First-principles data

Q: What does RPBE give for one adsorbed In atom on an Ag(100) substrate (remark: the same calculation in r2SCAN+rVV10 missed its lab check on barriers)?
A: The hopping diffusion barrier in the easiest direction is 0.222 eV and the barrier for exchange with a surface atom is 0.431 eV.

Q: What does rev-vdW-DF2 give for a Sn adatom on bare RuAl(110) (remark: the same calculation in r2SCAN+rVV10 missed its lab check on barriers)?
A: The hopping diffusion barrier in the easiest direction is 0.700 eV.

Task: estimate the RPBE result for one adsorbed Ir atom on an Zn(0001) substrate (remark: the same calculation in r2SCAN+rVV10 missed its lab check on barriers; the adatom is metastable, as it's lower once it enters or rearranges the surface; the adatom is partly embedded, or the surface buckles under it).
Answer: hopping diffusion barrier in the easiest direction 0.760 eV

Q: What does GGA-PBEsol give for one adsorbed Zr atom on an Cu(100) substrate (remark: the same calculation in r2SCAN+rVV10 missed its lab check on barriers)?
A: The hopping diffusion barrier in the easiest direction is 0.488 eV and the barrier for exchange with a surface atom is 0.672 eV.

Task: estimate the GGA-PBEsol result for a single Ru adatom on a pseudomorphic Mo bilayer on Ru(0001) (remark: not checked against measurements; the search for paths was incomplete; a lower route may have been missed; the adatom is partly embedded, or the surface buckles under it; the added element's arrangement is assumed).
Answer: hopping diffusion barrier in the easiest direction 0.362 eV and hopping diffusion barrier in the second easiest direction 0.364 eV

Q: What does r²SCAN+rVV10 give for a single Ta adatom on bare ZrN(100) (remark: this method missed its lab check on barriers; a lower route may have been missed; the program warned about an electronic state)?
A: The hopping diffusion barrier in the easiest direction is 1.404 eV.

Q: What does rev-vdW-DF2 give for a single O adatom on bare TaC(100) (remark: the same calculation in r2SCAN+rVV10 missed its lab check on barriers)?
A: The hopping diffusion barrier in the easiest direction is 1.188 eV.

Q: What does r²SCAN+rVV10 give for one adsorbed Pb atom on an Ta(110) substrate (remark: this method missed its lab check on barriers)?
A: The hopping diffusion barrier in the easiest direction is 0.126 eV.

Q: What does RPBE give for one adsorbed Mn atom on an Mg(0001) substrate (remark: the same calculation in r2SCAN+rVV10 missed its lab check on barriers)?
A: The hopping diffusion barrier in the easiest direction is 0.011 eV.

Task: estimate the GGA-PBEsol result for one adsorbed In atom on an W(110) substrate (remark: the same calculation in r2SCAN+rVV10 missed its lab check on barriers).
Answer: hopping diffusion barrier in the easiest direction 0.273 eV

Q: What does RPBE give for a single adsorbed carbon atom on the uncovered (100) facet of c-TaN in its distorted geometry (remark: the same calculation in r2SCAN+rVV10 missed its lab check on barriers; the adatom is metastable, as it's lower once it enters or rearranges the surface; it may sink or react before it hops; a soft, vacancy-free slab, unlike the real crystal)?
A: The hopping diffusion barrier in the easiest direction is 2.299 eV and the hopping diffusion barrier in the second easiest direction is 2.306 eV.

Task: estimate the HSE06//r²SCAN+rVV10 result for a single Ru adatom on monolayer WSe2 under 1.5% of biaxial tension (remark: the same calculation in r2SCAN+rVV10 missed its lab check on barriers).
Answer: hopping diffusion barrier in the easiest direction 0.847 eV